PET-OMat-S (machine-learned potential) run on Ta8Si7C [Fm-3m] finished: bulk modulus = 167 GPa
GGA-PBEsol run on Li2FeCoO4 [C2/m] finished: magnetization M = 0.12 μ_B/atom
PBE+D3(BJ) run on BiSbSe2Te [R3m], sheet, 3 layers finished: EA = 4.75 eV
GGA-PBEsol run on ordered InP0.25As0.75 [P-4m2] finished: a-axis lattice constant = 4.273 angstrom, cell parameter along the c axis = 12.06 angstrom
GGA-PBE run on ordered Ge0.5Si4.5C [P3m1] finished: electronic density of states near the Fermi level (within about 0.4 eV) = 0.092 states/eV per atom
GGA-PBE run on V2Cl [C222], (001) surface, 11.5 Å film finished: vacuum work function = 4.52 eV
WC run on body-centered cubic rubidium, neutral O in an interstitial position (O_i), 32-atom cell, from the pure elements (remark: doubtful: it includes the strain energy of another functional's geometry) finished: formation energy E_f = -2.86 eV
r²SCAN run on khatyrkite (Al2Cu), (100) surface, 12.0 Å film finished: surface energy = 1.48 J/m²
Stillinger-Weber (force field) run on HgZnSSe [R3m] (remark: without LO-TO splitting) finished: highest-frequency Γ mode without LO–TO splitting = 409 cm^-1
GGA-PBEsol run on ordered Sn0.5Ge0.5Se0.75Te0.25 [Pm], isolated sheet, 2 layers (remark: doubtful) finished: EA = 3.88 eV
r²SCAN run on (100) WTiO4 surface [Pmma], 5.9 Å film finished: vacuum work function = 3.84 eV
MACE-MPA-0 (machine-learned potential) run on IrNiSi2 [Pmc21] finished: bulk modulus = 178 GPa